First-principles data

| formula | symmetry | system | theory | remark | result |
|---|---|---|---|---|---|
| WMoTe4 | Cm | - | PBE+D3(BJ) | - | formation energy -0.16 eV per atom |
| Ga<sub>4</sub>Al<sub>2</sub>AsP<sub>5</sub> | P1 | - | MACE-MPA-0 (machine-learned potential) | - | formation energy -0.48 eV per atom |
| NbWS2Se2 | Cm | - | DFT-LDA | doubtful: it includes the strain energy of another functional's geometry | formation energy -0.95 eV per atom |
| Co-Ni-Cu compound Co<sub>3</sub>NiCu<sub>2</sub> | C2/m | (100) surface plane, 8.3 Å thick film | GGA-PBE | - | surface energy 1.78 J/m² |
| Ge<sub>4</sub>S<sub>3</sub>Se<sub>5</sub> | C2 | - | GGA-PBE | - | volume 27.9 Å³ per atom |
| Ga3AsBi2 | Imm2 | (010) surface, 19.4 Å film | GGA-PBE | doubtful: it includes the strain energy of another functional's geometry | surface energy 0.30 J/m² |
| Co3Au | Pm-3m | - | GGA-PBE | - | bulk modulus 180 GPa |
| cadmium mercury telluride CdHgTe<sub>2</sub> | Pmc2<sub>1</sub> | (110) surface plane, 11.9 Å thick film | GGA-PBEsol | - | surface energy 0.18 J/m² |
| zirconium hafnium carbide ZrHfC<sub>2</sub> | R-3m | (10-10) surface plane, 4.7 Å thick film | GGA-PBEsol | - | density of states within about 0.2 eV of the Fermi level 0.862 states/eV per atom |
| Mg<sub>3</sub>CdH<sub>6</sub>F<sub>2</sub> | Amm2 | - | GGA-PBEsol | - | density 2.925 g/cm³; mean distance to the nearest neighbour 1.938 Å; lattice constant a 6.031 Å; lattice constant b 6.466 Å; lattice constant c 6.678 Å; mean distance from F to its 3 nearest neighbours 2.056 Å |
| indium gallium antimonide In<sub>6</sub>GaSb | P-6m2 | neutral H<sub>i</sub> center, 24-atom simulation cell | GGA-PBE | - | largest shift of a host atom 0.733 Å |
| CuC<sub>2</sub>N<sub>2</sub>S<sub>2</sub> | P-1 | - | MACE-MPA-0 (machine-learned potential) | not the ground state; doubtful: it includes the strain energy of another functional's geometry | formation energy 0.18 eV per atom |